## bare W(110), reaction Mo(PhEt)2 → C16H19Mo* + H* (by C-H scission; Mo(PhEt)2 = bis(ethylbenzene)molybdenum) at a full inhibitor layer of acetylacetone (enol) (bound by Hacac → C5H7O2* + ½ H2; 2.7 per nm²), less one molecule per cell,, 1.48 nm² cell, gas at 10 Pa
transition-state theory on rev-vdW-DF2//r2SCAN+rVV10 results
remark: not checked against measurements; with estimated vibrations
log10 kr (reverse reaction, kr in s⁻¹) at 250 °C: 3.4
log10 of the reactive sticking coefficient at 250 °C: 0.0

## pristine (100) surface of TiN, reaction MoOCl4 → MoOCl3* + Cl*, 10 Pa gas pressure, 1.16 nm² cell
transition-state theory on r2SCAN+rVV10 results
remark: this method missed its lab check on sticking probabilities; other bonds change too
log10 kr (reverse reaction, kr in s⁻¹) at 250 °C: 3.4

## bare Ru(0001), reaction [C4H9O3P]H* + HfCp(NMe2)3 → [C4H9O3P]Hf(C5H5)(NMe2)2* + HNMe2 (HfCp(NMe2)3 = (cyclopentadienyl)tris(dimethylamido)hafnium) at a full inhibitor layer of butylphosphonic acid (bound by BuPO3H2 → PC4H10O3* + ½ H2; 5.7 per nm²), less one molecule per cell,, 1.57 nm² cell, gas at 10 Pa
transition-state theory on r2SCAN+rVV10 results
remark: not checked against measurements; a spectator ligand has slipped on or left its metal; an unconfirmed saddle; the reference layer relaxed to a lower form; with estimated vibrations
log10 kr (reverse reaction, kr in s⁻¹) at 250 °C: 9.7

## amorphous Al2O3 film surface with an areal OH density of 7.2/nm², reaction MoCl5 → MoCl4* + Cl* at a full inhibitor layer of pivalic acid (bound by tBuCOOH + OH* → C5H9O2* + H2O; 3.6 per nm²), less one molecule per cell,, 10 Pa gas pressure, 1.11 nm² cell
transition-state theory on r2SCAN+rVV10 results
remark: not checked against measurements; a surface atom is drawn up, over an unknown barrier; from a constrained structure, not a true saddle; in the adsorbed product the ligand only bridges to the surface; one patch of a glass that a learned potential made; other bonds change too; the constraint may raise the top; the slab has a lower form; with estimated vibrations
log10 kr (reverse reaction, kr in s⁻¹) at 400 °C: -2.8

## amorphous HfO2 film surface with an areal OH density of 6.7/nm², reaction O-H* + Ru(EtCp)2 → O-Ru(EtCp)* + EtCpH (Ru(EtCp)2 = bis(ethylcyclopentadienyl)ruthenium), 10 Pa gas pressure, 1.19 nm² cell
transition-state theory on ωB97M-V//r2SCAN+rVV10 results
remark: r2SCAN+rVV10 missed its lab check on sticking probabilities; one patch of a glass that a learned potential made
log10 kr (reverse reaction, kr in s⁻¹) at 250 °C: 6.3
log10 of the reactive sticking coefficient at 250 °C: -15.1